1. ordered Sn0.4Ge0.2Si0.4 [P1]: HSE calculated largest spacing between adjacent energy levels near the Fermi level 0.783 eV, calculated electronic gap between occupied and empty levels 0.783 eV
2. silicon diselenide [P2_1/c], lead substituting for silicon (Pb_Si) (site 2 of 2), site fraction 1/8: HSE (remark: doubtful) calculated largest spacing between adjacent energy levels near the Fermi level 1.514 eV; vs expt.: undoped SiSe2 (phase not stated): band gap = 2.4 eV
3. Sr4SSe3 [P2/c], Sb substituting for Se (site 3 of 3), 1 in 12: r2SCAN+D4 calculated largest spacing between adjacent energy levels near the Fermi level 1.352 eV, calculated electronic gap between occupied and empty levels 0.241 eV
4. In3SSe2 [P3m1], arsenic substituting for selenium (As_Se) (site 1 of 4), site fraction 1/12: HSE06+D3(BJ) calculated largest spacing between adjacent energy levels near the Fermi level 0.733 eV, calculated electronic gap between occupied and empty levels 0.071 eV, net spin magnetization integrated over the cell 1 Bohr magnetons, largest local magnetic moment (spin contribution) 0.285 Bohr magnetons
5. RbMgBi [P4/nmm], Te substituting for Bi, 1 in 8: AM05 calculated largest spacing between adjacent energy levels near the Fermi level 0.366 eV, calculated electronic gap between occupied and empty levels 0.000 eV
6. ordered Mg0.125Zn0.875O [R3m], gallium substituting for zinc (Ga_Zn) (site 1 of 7), site fraction 1/21: PBEsol+U (remark: doubtful) calculated largest spacing between adjacent energy levels near the Fermi level 0.538 eV
7. Cd3S3SeZn [Amm2], gold substituting for cadmium (Au_Cd) (next to 2 S and 2 Se), site fraction 1/12: r²SCAN calculated largest spacing between adjacent energy levels near the Fermi level 0.948 eV, calculated electronic gap between occupied and empty levels 0.000 eV
8. Pb4Sn2S3Se3 [P1]: HSE calculated largest spacing between adjacent energy levels near the Fermi level 0.376 eV, calculated electronic gap between occupied and empty levels 0.376 eV